DFT results

Formula  Space group  Theory  Result
Na3YbF7  Cm  DFT-r2SCAN  worst-axis resistivity scaling figure of merit ρ_0 × λ 920 ×10⁻¹⁶ Ω m²; spin polarization of the current -100 %
Ba2PtBiN  P4/mmm  r²SCAN+rVV10  worst-axis resistivity scaling figure of merit ρ_0 × λ 462 ×10⁻¹⁶ Ω m²